Computed values

BaAgScSe3 (space group P21/m), interstitial H, in the growth that favours it most / r2SCAN+rVV10 with HSE06 band edges / midgap formation energy: 1.71 eV
HgBeSe2 (space group I-42d), Va_Be center, at the chemical potential limit most favorable to the defect / r2SCAN with HSE06 band edges / midgap formation energy: 0.80 eV
RbSmO2 (space group R-3m), Va_Sm center, at the chemical potential limit most favorable to the defect / r2SCAN with HSE06 band edges / midgap formation energy: 1.34 eV
InGeTe3 (space group P-31m), Sb_Te center, at the chemical potential limit most favorable to the defect / r2SCAN+rVV10 with HSE06 band edges (remark: further charges may be stable) / midgap formation energy: 0.97 eV
BaPdTeO6 (space group P312), interstitial O, in equilibrium with the phases into which the crystal would decompose / r2SCAN with HSE06 band edges / midgap formation energy: 2.09 eV
Ca3Ge2As4 (space group P21/c), Te_As center, Wyckoff site 4e at 0.0, 0.56, 0.75, growth conditions giving the lowest defect formation energy / r2SCAN with HSE06 band edges / midgap formation energy: 0.92 eV
ScAl7N8 (space group Cm), Al on N's site, site 4b at 0.03 0.26 0.18, in the growth that favours it most / r2SCAN with HSE06 band edges (remark: further charges may be stable) / midgap formation energy: 5.22 eV
BeCN2 (space group I-42d), Va_Be center, reservoirs: phases into which the host would decompose / r2SCAN with HSE06 band edges / midgap formation energy: 2.31 eV